DFT results

Q: What does DFT (r2SCAN) give for the (107) surface of Sc2Mg4Co (I4/mmm)?
A: The γ_surf is 1.01 J/m2.

Task: estimate the r2SCAN+rVV10 result for a (001)-oriented Ho3TlTe2 surface (Immm).
Answer: γ_surf 0.91 J/m2

Q: What does DFT (r2SCAN) give for a (111)-oriented L12 Pd3Fe surface?
A: The γ_surf is 1.62 J/m2.

Q: What does r2SCAN+rVV10 give for a (40-3)-oriented PtNb2Te6 surface (C2/m)?
A: The γ_surf is 0.29 J/m2.

Q: What does DFT (r2SCAN) give for a (010)-oriented ZnCu2SiSeS3 surface (P1)?
A: The γ_surf is 0.49 J/m2.

Q: What does DFT (r2SCAN) give for a (100)-oriented AlInCu2Te4 surface (I-4)?
A: The γ_surf is 0.61 J/m2.

Q: What does r2SCAN+rVV10 give for a (100)-oriented MnMg3Te4 surface (P-4m2)?
A: The γ_surf is 0.48 J/m2.

Q: What does DFT (r2SCAN) give for a (11-1)-oriented Bi4HgPd6Sr surface (P-1)?
A: The γ_surf is 0.65 J/m2.

Q: What does DFT (r2SCAN) give for a (100)-oriented MgSr4Ba11O16 surface (I4/mmm)?
A: The γ_surf is 0.40 J/m2.

Task: estimate the r2SCAN+rVV10 result for the (11-20) surface of Na2Ga4O7 (P-31m).
Answer: γ_surf 1.27 J/m2

Q: What does r2SCAN+rVV10 give for the (211) surface of BaTaO2N (P4/mmm)?
A: The γ_surf is 1.44 J/m2.

Task: estimate the r2SCAN+rVV10 result for a (110)-oriented Tc2ScPa surface (Fm-3m).
Answer: γ_surf 2.01 J/m2

Task: estimate the r2SCAN+rVV10 result for a (111)-oriented Al2Ge2O7 surface (C2/c).
Answer: γ_surf 1.61 J/m2

Q: What does DFT (r2SCAN) give for the (111) surface of PtSnSe (P213) (remark: may be polar)?
A: The γ_surf is 1.02 J/m2.

Q: What does DFT (r2SCAN) give for a (21-31)-oriented Zn3Pt2Gd surface (P6/mmm)?
A: The γ_surf is 1.43 J/m2.

Q: What does r2SCAN+rVV10 give for a (011)-oriented GaNaCl4 surface (P2_12_12_1)?
A: The γ_surf is 0.18 J/m2.